{"formula": "bismuth in place of an titanium atom in amorphous TiSi", "case": "mean value over the sites sampled", "xc": "PBEsol on r2SCAN geometries", "remark": "not checked against measurements; a learned potential made the glass; some hops end in hardly any well; some hops differ from the host atom's; only 2 sites gave a value; sites were chosen for an easy hop of the host's atom", "activation energy of the vacancy hop relative to Ti's own (barrier difference less binding) [eV]": -0.60}
{"formula": "ruthenium in place of an titanium atom in amorphous Ti42Si8N50", "case": "mean value over the sites sampled", "xc": "PBEsol on r2SCAN geometries", "remark": "not checked against measurements; a learned potential made the glass; some hops don't start from their lowest state; the electronic state varies in some hops; other atoms move most in some hops; some hops differ from the host atom's; sites were chosen for an easy hop of the host's atom", "activation energy of the vacancy hop relative to Ti's own (barrier difference less binding) [eV]": 0.16}
{"formula": "yttrium in place of an titanium atom in amorphous Ti35Al15N50", "case": "mean value over the sites sampled", "xc": "RPBE on r2SCAN geometries", "remark": "not checked against measurements; a learned potential made the glass; other atoms move most in some hops; some hops end in hardly any well; only 1 site gave a value; sites were chosen for an easy hop of the host's atom", "activation energy of the vacancy hop relative to Ti's own (barrier difference less binding) [eV]": -1.17}